When KCa2Zn2C6Cl (space group #156) is calculated with r2SCAN+rVV10, the weighted surface energy γ̄ (Wulff shape) is 0.82 J/m2, the fractional area of the dominant set of symmetry-equivalent faces on the Wulff polyhedron is 50 %, the ECS flatness is 3.55, the Wulff shape elongation is 1, the Wulff shape sphericity Ψ is 0.73 and the energy of formation of a 5 nm nanocrystal is -0.338 eV per atom.

We ran DFT-r2SCAN on Zr2CN (space group R-3m) and found that its weighted surface energy γ̄ (Wulff shape) is 1.60 J/m2, its fractional area of the dominant set of symmetry-equivalent faces on the Wulff polyhedron is 100 %, its ECS flatness is 1, its Wulff shape elongation is 1, its Wulff shape sphericity Ψ is 0.81 and its energy of formation of a 5 nm nanocrystal is -1.339 eV per atom.

When Sr2BeSb2 (space group #132) is calculated with r2SCAN+rVV10, the weighted surface energy γ̄ (Wulff shape) is 0.50 J/m2, the fractional area of the dominant set of symmetry-equivalent faces on the Wulff polyhedron is 63 %, the ECS flatness is 1, the Wulff shape elongation is 1.38, the Wulff shape sphericity Ψ is 0.86 and the energy of formation of a 5 nm nanocrystal is -0.754 eV per atom.

When Cs2ZrTe3O12 (space group #166) is calculated with DFT-r2SCAN, the weighted surface energy γ̄ (Wulff shape) is 1.06 J/m2, the ECS flatness is 1 and the energy of formation of a 5 nm nanocrystal is -1.649 eV per atom.

When Al (space group #213) is calculated with DFT-PBEsol, the weighted surface energy γ̄ (Wulff shape) is 0.98 J/m2, the ECS flatness is 1, the Wulff shape elongation is 1, the Wulff shape sphericity Ψ is 0.98 and the energy of formation of a 5 nm nanocrystal is 0.189 eV per atom. When Al (Fm-3m) is measured, the mean surface energy is 0.98 J/m² (solid-vapor surface).

When BaCuP (space group #198) is calculated with r2SCAN+rVV10, the weighted surface energy γ̄ (Wulff shape) is 0.80 J/m2, the ECS flatness is 1, the Wulff shape elongation is 1, the Wulff shape sphericity Ψ is 0.94 and the energy of formation of a 5 nm nanocrystal is -0.731 eV per atom.

When Ta3CuGe2C (space group Fd-3m) is calculated with DFT-r2SCAN, the weighted surface energy γ̄ (Wulff shape) is 1.42 J/m2, the fractional area of the dominant set of symmetry-equivalent faces on the Wulff polyhedron is 79 %, the ECS flatness is 1, the Wulff shape elongation is 1, the Wulff shape sphericity Ψ is 0.90 and the energy of formation of a 5 nm nanocrystal is -0.135 eV per atom.

We ran DFT-r2SCAN on Ba3Te2O7 (space group #15) and found that its weighted surface energy γ̄ (Wulff shape) is 0.41 J/m2, its ECS flatness is 1.02, its Wulff shape elongation is 1.24, its Wulff shape sphericity Ψ is 0.94 and its energy of formation of a 5 nm nanocrystal is -2.110 eV per atom.

We ran DFT-r2SCAN on La3SbN (space group #166) and found that its weighted surface energy γ̄ (Wulff shape) is 0.71 J/m2, its fractional area of the dominant set of symmetry-equivalent faces on the Wulff polyhedron is 39 %, its ECS flatness is 1, its Wulff shape elongation is 1.26, its Wulff shape sphericity Ψ is 0.95 and its energy of formation of a 5 nm nanocrystal is -1.087 eV per atom.

When Bi4Si3O12 (space group #220) is calculated with r2SCAN+rVV10, the weighted surface energy γ̄ (Wulff shape) is 1.05 J/m2, the ECS flatness is 1, the Wulff shape elongation is 1, the Wulff shape sphericity Ψ is 0.95 and the energy of formation of a 5 nm nanocrystal is -2.111 eV per atom.

We ran r2SCAN+rVV10 on CsCuUTeS2 (space group Cmcm) and found that its weighted surface energy γ̄ (Wulff shape) is 0.42 J/m2, its fractional area of the dominant set of symmetry-equivalent faces on the Wulff polyhedron is 34 %, its ECS flatness is 1.69, its Wulff shape elongation is 1.02, its Wulff shape sphericity Ψ is 0.88 and its energy of formation of a 5 nm nanocrystal is -1.187 eV per atom.

When Y2TiN2Se2 (space group I41/acd) (face: (0 0 1)) is calculated with DFT-r2SCAN, the weighted surface energy γ̄ (Wulff shape) is 0.35 J/m2, the fractional area of the dominant set of symmetry-equivalent faces on the Wulff polyhedron is 75 %, the ECS flatness is 5.56, the Wulff shape elongation is 1, the Wulff shape sphericity Ψ is 0.57 and the energy of formation of a 5 nm nanocrystal is -1.885 eV per atom.

We ran r2SCAN+rVV10 on Cs2LaSb4O12Cl (space group #148) and found that its weighted surface energy γ̄ (Wulff shape) is 0.59 J/m2, its fractional area of the dominant set of symmetry-equivalent faces on the Wulff polyhedron is 51 %, its ECS flatness is 2.82, its Wulff shape elongation is 1, its Wulff shape sphericity Ψ is 0.79 and its energy of formation of a 5 nm nanocrystal is -1.947 eV per atom.

When AlB2-type TaB2 (space group #191) (face: (0 0 1)) is calculated with r2SCAN+rVV10, the weighted surface energy γ̄ (Wulff shape) is 1.85 J/m2, the ECS flatness is 1.05, the Wulff shape elongation is 1, the Wulff shape sphericity Ψ is 0.88, the energy of formation of a 5 nm nanocrystal is -0.556 eV per atom and the relative area of the {0001} form in the equilibrium morphology is 0.0 %.

When KNaIr4Zn2Ge4 (space group Pmma) is calculated with r2SCAN+rVV10, the weighted surface energy γ̄ (Wulff shape) is 0.47 J/m2, the fractional area of the dominant set of symmetry-equivalent faces on the Wulff polyhedron is 71 %, the ECS flatness is 5.8, the Wulff shape elongation is 1.01, the Wulff shape sphericity Ψ is 0.59 and the energy of formation of a 5 nm nanocrystal is -0.189 eV per atom.

We ran DFT-r2SCAN on KTi4N5 (space group R-3m) and found that its weighted surface energy γ̄ (Wulff shape) is 0.81 J/m2, its fractional area of the dominant set of symmetry-equivalent faces on the Wulff polyhedron is 57 %, its ECS flatness is 2.14, its Wulff shape elongation is 1, its Wulff shape sphericity Ψ is 0.77 and its energy of formation of a 5 nm nanocrystal is -1.536 eV per atom.

When CsTh2Ga5 (space group #166) is calculated with r2SCAN+rVV10, the weighted surface energy γ̄ (Wulff shape) is 0.39 J/m2, the fractional area of the dominant set of symmetry-equivalent faces on the Wulff polyhedron is 74 %, the ECS flatness is 5.38, the Wulff shape elongation is 1, the Wulff shape sphericity Ψ is 0.59 and the energy of formation of a 5 nm nanocrystal is -0.445 eV per atom.

We ran DFT-r2SCAN on Hf3B4Bi (space group P-6m2) and found that its weighted surface energy γ̄ (Wulff shape) is 0.61 J/m2, its fractional area of the dominant set of symmetry-equivalent faces on the Wulff polyhedron is 77 % and its Wulff shape elongation is 1.

When CsPt4CdB2 (space group #121) (face: (0 0 1)) is calculated with DFT-r2SCAN (remark: with most of the surface rearranged), the weighted surface energy γ̄ (Wulff shape) is 0.71 J/m2, the fractional area of the dominant set of symmetry-equivalent faces on the Wulff polyhedron is 36 %, the ECS flatness is 2.13, the Wulff shape elongation is 1, the Wulff shape sphericity Ψ is 0.86 and the energy of formation of a 5 nm nanocrystal is -0.179 eV per atom.

We ran DFT-r2SCAN on Rb3LaIrO6 (space group #167) and found that its weighted surface energy γ̄ (Wulff shape) is 0.43 J/m2, its fractional area of the dominant set of symmetry-equivalent faces on the Wulff polyhedron is 69 %, its ECS flatness is 1, its Wulff shape elongation is 2.83, its Wulff shape sphericity Ψ is 0.82 and its energy of formation of a 5 nm nanocrystal is -1.775 eV per atom.

We ran r2SCAN+rVV10 on Na2ZnTiSe4 (space group #121) and found that its weighted surface energy γ̄ (Wulff shape) is 0.35 J/m2, its fractional area of the dominant set of symmetry-equivalent faces on the Wulff polyhedron is 38 %, its ECS flatness is 1, its Wulff shape elongation is 2.09, its Wulff shape sphericity Ψ is 0.88 and its energy of formation of a 5 nm nanocrystal is -1.071 eV per atom.

When Sr2Nb7O10 (space group #139) is calculated with DFT-r2SCAN, the weighted surface energy γ̄ (Wulff shape) is 1.20 J/m2, the fractional area of the dominant set of symmetry-equivalent faces on the Wulff polyhedron is 53 %, the ECS flatness is 1.47, the Wulff shape elongation is 1 and the energy of formation of a 5 nm nanocrystal is -2.399 eV per atom.

We ran DFT-r2SCAN on Sr6C32F7 (space group #146) and found that its weighted surface energy γ̄ (Wulff shape) is 0.50 J/m2, its fractional area of the dominant set of symmetry-equivalent faces on the Wulff polyhedron is 57 %, its ECS flatness is 5.85, its Wulff shape elongation is 1 and its energy of formation of a 5 nm nanocrystal is -0.867 eV per atom.

We ran DFT-r2SCAN on RbKHf6Ti9C12O6 (space group #149) (remark: with most of the surface rearranged) and found that its weighted surface energy γ̄ (Wulff shape) is 0.76 J/m2, its fractional area of the dominant set of symmetry-equivalent faces on the Wulff polyhedron is 66 %, its ECS flatness is 4.12 and its Wulff shape elongation is 1.